DFT results

Ni2IrO5 (P-1)
functional: r²SCAN+U
formation energy: -0.99 eV per atom

tetragonal NiPdCu2 (P4/mmm)
functional: DFT (r2SCAN)
formation energy: 0.01 eV per atom

NiHfSe4 (P-1)
functional: r²SCAN+rVV10
formation energy: -0.88 eV per atom

Ti3Cr3GaGe2 (P-62m)
functional: DFT (r2SCAN)
formation energy: -0.37 eV per atom

Al5BiP4 (R-3m)
functional: r²SCAN+rVV10
formation energy: -0.49 eV per atom

orthorhombic CoSc2ZrO6 (Ibca)
functional: r²SCAN+U
formation energy: -3.35 eV per atom

Ag2CuF6 (P2/m)
functional: DFT (r2SCAN)
formation energy: -1.44 eV per atom

monoclinic Ga3TiO6 (C2/m)
functional: r²SCAN+U+rVV10
formation energy: -2.42 eV per atom

hexagonal Mo2Mn3Ge (P63/mmc)
functional: DFT (r2SCAN)
formation energy: -0.02 eV per atom

orthorhombic CuNb2O6
functional: r²SCAN+U
formation energy: -2.51 eV per atom

tetragonal ZrSn2Se6 (I4/mmm)
functional: r²SCAN+rVV10
formation energy: -0.56 eV per atom

K3Mn5Al2TiO16 (P1)
functional: r²SCAN+rVV10
formation energy: -2.48 eV per atom